Computed values

Crystal, Space group, Functional, Calculated band gap with spin-orbit coupling [eV]
Ga7IrLa2, "P-4m2, no. 115", DFT (r2SCAN), 0.00
Y5Ru4Sn, P4/mmm, DFT (r2SCAN), 0.00